compound  space group  case  theory  remark  result
TiMo$_{2}$Sb  P4$_{2}$/mmc  -  DFT-HSE06  -  DOS near E$_{F}$ (about ±0.2 eV) 0.425 states/eV per atom
RuCu$_{2}$Ti  F$\bar{4}$3m  -  DFT (LDA)  -  DOS near E$_{F}$ (about ±0.2 eV) 0.317 states/eV per atom; avg. Fermi velocity v$_{F}$ 3.546 10⁵ m/s
CaZrP  P4/nmm  -  OFR2  -  DOS near E$_{F}$ (about ±0.2 eV) 0.295 states/eV per atom
antiperovskite Co$_{3}$ZnC  -  -  DFT-HSE06  -  DOS near E$_{F}$ (about ±0.2 eV) 0.157 states/eV per atom; degree of spin polarisation around E$_{F}$ -27.89 %; highest spin magnetic moment among all atomic sites 1.964 μB
Ti3Zr  Cmmm  -  LDA (VWN)  -  DOS near E$_{F}$ (about ±0.2 eV) 1.787 states/eV per atom; avg. Fermi velocity v$_{F}$ 3.236 10⁵ m/s
SbB3P2As2  P3m1  on the lattice of AlB3P2As2  DFT-HSE06  -  DOS near E$_{F}$ (about ±0.2 eV) 0.256 states/eV per atom
Re3N  P-6m2  -  rVV10  -  DOS near E$_{F}$ (about ±0.2 eV) 0.449 states/eV per atom; avg. Fermi velocity v$_{F}$ 5.908 10⁵ m/s
YLaInSn  F-43m  -  DFT-HSE06  -  DOS near E$_{F}$ (about ±0.2 eV) 0.645 states/eV per atom; avg. Fermi velocity v$_{F}$ 5.185 10⁵ m/s
Ba2Zn2SiGe  P-6m2  -  mBEEF  -  DOS near E$_{F}$ (about ±0.2 eV) 0.195 states/eV per atom
CuNiIn3  P3m1  on the lattice of PdNiIn3  r2SCAN+rVV10  -  DOS near E$_{F}$ (about ±0.2 eV) 0.239 states/eV per atom
ordered Ta$_{0.5}$Nb$_{0.5}$P  Pmm2  -  r2SCAN-L  -  DOS near E$_{F}$ (about ±0.2 eV) 0.106 states/eV per atom
TiSnS$_{2}$Te$_{2}$  P3m1  -  DFT (LDA)  -  DOS near E$_{F}$ (about ±0.2 eV) 0.281 states/eV per atom
BaEu4Ca  P4/mmm  -  DFT-r2SCAN  -  DOS near E$_{F}$ (about ±0.2 eV) 1.471 states/eV per atom; degree of spin polarisation around E$_{F}$ 53.51 %; highest spin magnetic moment among all atomic sites 7.587 μB
RbF2  I4/mmm  +2% uniaxial strain along [100]  DFT-r2SCAN  -  DOS near E$_{F}$ (about ±0.2 eV) 1.398 states/eV per atom; avg. Fermi velocity v$_{F}$ 1.203 10⁵ m/s; strain energy E$_{s}$ 0.559 meV/atom; uniaxial stress (+ tensile, − compressive) 0.543 GPa
Ag$_{2}$HfZn$_{3}$  P4/mmm  -  DFT-PBEsol  -  DOS near E$_{F}$ (about ±0.2 eV) 0.405 states/eV per atom; Hill-averaged shear modulus G$_{H}$ 41.14 GPa; Hill Young's modulus E$_{H}$ 110.4 GPa; single-crystal elastic constant C11 146.1 GPa; single-crystal elastic constant C12 105.1 GPa; single-crystal elastic constant C13 102.0 GPa
TiTaAl  P6$_{3}$/mmc  -  WC  -  DOS near E$_{F}$ (about ±0.2 eV) 0.417 states/eV per atom
ordered Hf$_{0.5}$Ti$_{0.5}$Te$_{3}$  Pm  -  rVV10  -  DOS near E$_{F}$ (about ±0.2 eV) 0.338 states/eV per atom
L21 FeCo$_{2}$Ga  -  -  TPSS  -  DOS near E$_{F}$ (about ±0.2 eV) 0.248 states/eV per atom; avg. Fermi velocity v$_{F}$ 6.611 10⁵ m/s; degree of spin polarisation around E$_{F}$ 71.21 %; highest spin magnetic moment among all atomic sites 2.743 μB
Ta$_{3}$V$_{2}$N$_{5}$  P$\bar{6}$m2  -  DFT-HSE06  -  DOS near E$_{F}$ (about ±0.2 eV) 0.046 states/eV per atom
Ni$_{2}$GaSi  P6$_{3}$/mmc  using the Ni$_{2}$GaAl cell parameters  HISS  -  DOS near E$_{F}$ (about ±0.2 eV) 0.210 states/eV per atom
Mn$_{2}$OsSn  F$\bar{4}$3m  -  DFT (LDA)  doubtful  DOS near E$_{F}$ (about ±0.2 eV) 0.474 states/eV per atom; avg. Fermi velocity v$_{F}$ 2.452 10⁵ m/s; degree of spin polarisation around E$_{F}$ 83.09 %; highest spin magnetic moment among all atomic sites 2.678 μB
NbV$_{2}$Mo$_{3}$  C2/m  -  DFT-r2SCAN  -  DOS near E$_{F}$ (about ±0.2 eV) 0.768 states/eV per atom
TaNiSi  F$\bar{4}$3m  ε$_{biax}$ = +2% in the (001) plane, all other strains zero  TM  -  DOS near E$_{F}$ (about ±0.2 eV) 0.732 states/eV per atom; avg. Fermi velocity v$_{F}$ 3.790 10⁵ m/s; strain energy E$_{s}$ 15.32 meV/atom; mean in-plane stress σ$_{∥}$ (positive = tensile) 8.439 GPa
Zr$_{2}$CAs  R3m  -  DFT-PBEsol  -  DOS near E$_{F}$ (about ±0.2 eV) 0.669 states/eV per atom; avg. Fermi velocity v$_{F}$ 3.550 10⁵ m/s; Hill-averaged shear modulus G$_{H}$ 64.72 GPa; Hill Young's modulus E$_{H}$ 172.2 GPa; single-crystal elastic constant C11 209.0 GPa; single-crystal elastic constant C12 139.9 GPa